DFT results

At the r²SCAN level, Eu in Cmme, no. 67 shows a Eu-5d N(EF) per eV per Eu atom of 0.46 and a Eu-4f N(EF) per eV per Eu atom of 0.10.
At the r2SCAN+rVV10 level, Hf5P2Te4 in R-3m shows an avg. Bader charge (Hf) of 1.62 e, an avg. Bader charge (P) of -1.95 e and an avg. Bader charge (Te) of -1.05 e.
At the r2SCAN+rVV10 level, BiTl₂SbS₄ in Imma, no. 74 shows an antimony 5s occupation number per atom of 1.9, a centroid of the occupied Sb 5s PDOS (EF = 0) of -8.57 eV, an antimony 5p occupation number per atom of 2.3, a sulfur 3p occupation number per atom of 4.6 and a centroid of the occupied S 3p PDOS (EF = 0) of -3.23 eV.
According to r2SCAN+U, WTlKF₆ in P3̄1c, no. 163 has a site-projected magnetic moment of W of 0.96 μB and a site-projected magnetic moment of F of 0.03 μB.
At the r²SCAN level, BaMgIrGa2 in P4/mmm shows a Ba-5d N(EF) per eV per Ba atom of 1.10, an Ir-5d N(EF) per eV per Ir atom of 0.47, a Ga-4s N(EF) per eV per Ga atom of 0.013 and a Ga-4p N(EF) per eV per Ga atom of 0.27.
At the r2SCAN shifted to the HSE06 gap level, Cu₂BiPrO₂S₂ in P4mm, no. 99 shows a refractive index at 589 nm (E ⊥ c) of 2.98 and a refractive index along the c axis at 589 nm of 3.11.
At the HSE level, Rb3Sc3TiSe8 in R-3m shows a calculated Eg of 1.49 eV.
According to r2SCAN+rVV10, Rb3AcBi2Se6 in C2/m has a hole effective mass at 2° from the a axis of 1.3 m0, a mh* along b of 1.4 m0 and a hole effective mass at 2° from the c* axis of 32 m0.
At the r²SCAN level, KH₃FPO₄ in P2₁/c, no. 14 shows a slope of Eg versus pressure of 155 meV/GPa, a calculated slope of Eg versus the natural logarithm of volume of -3.35 eV, a calculated derivative of the smallest direct gap with respect to ln V of -3.35 eV and a bulk modulus −V(∂P/∂V) of 21.5 GPa.
According to r²SCAN, IrTlLi₆O₆ in R3̄m, no. 166 has an oxygen 2p occupation number per atom of 5.2 and an occupied O 2p band centre relative to the VBM of -3.44 eV.
At the r²SCAN level, La4Cu2O in I4/mmm shows a G of 22.5 GPa, a Young's modulus E of 60.3 GPa, a ν of 0.34, a density of 6.49 g/cc, a bulk modulus −V(∂P/∂V) of 63.0 GPa and an A^U of 0.33.
According to r2SCAN+rVV10, ZnK₆P₅ in Pmmn, no. 59 has a Zn-3d N(EF) per eV per Zn atom of 0.003 and a P-3p N(EF) per eV per P atom of 0.27.